First-principles data

ordered InGa$_{0.5}$Al$_{0.5}$O$_{3}$ (R3), neutral missing gallium atom, 40-site supercell / GGA-PBE / theoretical maximum bandgap in the neighbourhood of the Fermi energy 1.549 eV / theoretical energy of the lowest unoccupied state relative to the highest occupied state 0.050 eV
PbS$_{2}$Se$_{2}$Sn$_{3}$ (P4/mmm) / vdW-DF2 / E$_{f}$ -0.64 eV/atom
SiO2 (Fddd), neutral Si vacancy, 36-atom cell / r²SCAN / net spin magnetic moment per cell 4 μ_B / highest spin magnetic moment among all atomic sites 0.849 μ_B
Mg$_{5}$O$_{6}$Zn (C2/m), (100) slab, 6.3 Å thick layer / r²SCAN / theoretical energy band gap 3.64 eV
B1 PbTe, (001) slab, 16.1 Å thick layer / WC / theoretical energy band gap 0.68 eV; vs measured: bulk PbTe (cubic, Fm-3m): band gap = 0.31 eV (298 K)
WMo (C2/m), neutral W-on-Mo antisite (next to 4 Mo and 4 W), 24-atom cell / GGA-PBEsol / DOS within ~0.4 eV of E$_{F}$ 0.557 states/eV per atom
MgZn2O3 (P3m1), (11-20) surface, 6.5 Å film / PBE+D3(BJ) / electron affinity 3.91 eV
InO$_{4}$ScZn (R3m), (11$\bar{2}$0) slab, 8.6 Å thick layer / GGA-PBE / average distance from each atom to its closest neighbor 2.006 angstrom / film thickness (nucleus to nucleus) 7.022 angstrom / minimum atomic pair distance r$_{min}$ 1.901 angstrom
CoGe$_{2}$IrMn$_{2}$ (P$\bar{6}$m2) / GGA-PBEsol / magnetic moment per atom 0.98 μB/atom
ordered Sn$_{0.5}$Ge$_{0.5}$Sb$_{2}$Te$_{4}$ (P2/m) / LDA (remark: doubtful: it includes the strain energy of another functional's geometry) / E$_{f}$ -0.11 eV/atom
GeSiSn (P3m1) / PBE+D3(BJ) / DOS within ~0.4 eV of E$_{F}$ 0.067 states/eV per atom
ordered AlSb$_{0.75}$As$_{0.25}$ (P$\bar{4}$3m) / PET-OMat-S (machine-learned potential) / B$_{0}$ 52 GPa
AgCuIn$_{4}$, film, in (100) orientation,, thickness of about 10 Å, with substitution of the outermost In by Sn / PW91 / workfunction 4.29 eV
hexagonal perovskite Ba$_{3}$CaO$_{9}$Ru$_{2}$, neutral missing barium atom (site 1 of 2), 30-site supercell / r²SCAN / theoretical energy of the lowest unoccupied state relative to the highest occupied state 0.000 eV
In6Ga6As2PSb9 (P1) / GGA-PBEsol / excess enthalpy over a mechanical mixture of Cm In$_{2}$Ga$_{2}$AsSb$_{3}$ and Cm In$_{2}$Ga$_{2}$PSb$_{3}$ 0.098 meV/atom
ordered Cs$_{1.5}$Rb$_{1.5}$AuGe$_{4}$ (Pmm2) / GGA-PBEsol / theoretical energy band gap 0.75 eV
CuPt-ordered In$_{0.5}$Ga$_{0.5}$Sb (R3m), (11$\bar{2}$0) slab, 8.9 Å thick layer / LDA (remark: doubtful: it includes the strain energy of another functional's geometry) / surface energy per unit area 0.53 J/m^2
GaBAsN (Cm) / MACE-MPA-0 (machine-learned potential) / E$_{f}$ -0.10 eV/atom
BiS$_{2}$Se$_{2}$Ta (Cm), 2D form, number of layers: 1 / LDA / workfunction 5.82 eV
InAl3N4 (P3m1), neutral Al vacancy (site 1 of 3), 32-atom cell / GGA-PBEsol / average nearest-neighbor outward relaxation at the defect site 0.224 angstrom / maximum host-atom displacement 0.229 angstrom
Bi$_{2}$Sb$_{4}$Se$_{2}$Te$_{7}$ (P1), hafnium at the bismuth position (next to 2 Se and 4 Te), 1 out of 4 / rev-vdW-DF2 (remark: doubtful: it includes the strain energy of another functional's geometry) / ΔE$_{sub}$ -1.45 eV
ordered Mg$_{0.5}$Zn$_{0.5}$O (P$\bar{6}$m2), neutral zinc antisite on the magnesium site, 32-site supercell / GGA-PBEsol / average nearest-neighbor outward relaxation at the defect site 0.016 angstrom / maximum host-atom displacement 0.040 angstrom
AgCLiO$_{3}$ (P2$_{1}$) / GW (G0W0 from PBE) / theoretical energy band gap 3.81 eV
N$_{2}$SiZn (R$\bar{3}$m), (11$\bar{2}$0) slab, 7.1 Å thick layer / LDA / electron affinity 4.37 eV
HfS$_{3}$ (P2$_{1}$/m), 2D form, 2 layers thick / PBE0@PBE / theoretical energy band gap 2.73 eV; vs measured: bulk HfS3 (ZrSe3 type, P21/m): optical gap = 1.95 eV (diffuse reflectance spectroscopy)
Al$_{3}$PSb$_{2}$ (Cm) / r²SCAN / a-axis length 7.266 angstrom / b 12.60 angstrom / length of lattice vector c 4.199 angstrom
NiPtSi$_{2}$Ti$_{2}$ (Pmn2$_{1}$) / r²SCAN / DOS within ~0.4 eV of E$_{F}$ 0.424 states/eV per atom
TaWN2 (P-6m2) / GGA-PBEsol / a-axis length 2.885 angstrom / length of lattice vector c 5.739 angstrom / theoretical density 15.77 g cm⁻³ / average distance from each atom to its closest neighbor 2.191 angstrom / minimum atomic pair distance r$_{min}$ 2.184 angstrom
NiSi2 (Fm-3m), (111) surface, 12.4 Å film / GGA-PBEsol / workfunction 4.56 eV; vs measured: NiSi2 (Fm-3m): work function = 5.03 eV
ZnSiO3 (C2/m), (100) surface, 5.0 Å film / MACE-MPA-0+D3(BJ) (machine-learned potential) / surface energy per unit area 1.64 J/m^2
CoNi$_{3}$Si$_{4}$ (R3), aluminum at the silicon position (next to 1 Co, 6 Ni and 6 Si), 6.25% Al-doped / GGA-PBE (remark: doubtful: the average over energy may be far from the value at the Fermi level itself, and can even change the other way) / DOS within ~0.4 eV of E$_{F}$ 0.336 states/eV per atom
Ta2W (Fmmm), (100) surface, 9.7 Å film / PET-OMat-S (machine-learned potential) / surface energy per unit area 2.98 J/m^2